When the (032) surface of Cu2ZnSiS4 (Pc) is calculated with r2SCAN (remark: may be polar), the surface energy is 0.49 J/m2.

When a (10-1)-oriented monoclinic ScTiCo2Si2 surface (P21/m, monoclinic) is calculated with r2SCAN, the surface energy is 1.88 J/m2.

We ran r2SCAN+rVV10 on the (101) surface of Ca2Sn5Te8 (P4/mmm) and found that its surface energy is 0.37 J/m2.

We ran r2SCAN+rVV10 on a (112)-oriented scheelite-type CaMoO4 surface and found that its surface energy is 0.80 J/m2.

We ran r2SCAN on a (112)-oriented tetragonal CuZnPS4 surface (I-4, tetragonal) and found that its surface energy is 0.44 J/m2.

When a (010)-oriented monoclinic OsSi2P4 surface (P21, monoclinic) is calculated with r2SCAN (remark: may be polar), the surface energy is 1.43 J/m2.

We ran r2SCAN+rVV10 on a (105)-oriented tetragonal La2ON surface (I41/amd, tetragonal) and found that its surface energy is 1.21 J/m2.

When a (10-14)-oriented rhombohedral CoNi2 surface (R-3m, rhombohedral) is calculated with r2SCAN, the surface energy is 2.32 J/m2.